crystal; symmetry; case; method; result
monoclinic Ag2FeGeSe4; Pm, monoclinic; point defect Sb(Ge), sublattice concentration 1/4; r2SCAN meta-GGA; "a 6.828 Å; b lattice parameter 8.075 Å; unit cell dimension c 7.325 Å; average nearest-neighbor distance at the 4-coordinate dopant site 2.670 Å; relative change in volume per atom 1.980 %"
trigonal Mg2SiO4; P-3m1, trigonal; point defect Pt(Mg) (site 2 of 2), doped with 25% platinum; HSE06 hybrid DFT; "a 6.020 Å; unit cell dimension c 4.898 Å; average nearest-neighbor distance at the 6-coordinate dopant site 2.258 Å; relative change in volume per atom 5.856 %"
rhombohedral LaYSeS; R3m, rhombohedral; point defect Hf(Y), sublattice concentration 1/7; r2SCAN meta-GGA; "a 4.066 Å; unit cell dimension c 20.40 Å; average nearest-neighbor distance at the 6-coordinate dopant site 2.733 Å; relative change in volume per atom -1.435 %"
hexagonal Zr5Pt3; P6_3/mcm, hexagonal; point defect Mo(Zr) (8-fold site), sublattice concentration 1/20; r2SCAN meta-GGA; "a 8.263 Å; unit cell dimension c 5.332 Å; average nearest-neighbor distance at the 8-coordinate dopant site 2.797 Å; relative change in volume per atom -0.976 %"